r²SCAN on r²SCAN+rVV10 geometries predicts that a substrate-free ZrO₂ film 6 cation layers thick, cut parallel to the (001) plane of the antipolar Pbca crystal (indexed in a 10.1 × 5.3 × 5.1 Å basis, double-sided H₂O adsorption, 2 per side per 53 Å² cell) (remark: not checked against measurements; sensitive to the arrangement of H) has an absolute vacuum-level difference between the two surfaces of 0.00 eV.